## Si(110), with one F on each top Si atom, etch step (*Si)SiF3 + F(g) → *Si• + SiF4(g) (F• breaking the last Si-Si back bond; once the site has reacted with 2 F2), 1.25 nm² cell
r2SCAN+rVV10 results
zero-point energy correction to the reaction energy, from separated reactants to separated products: 0.04 eV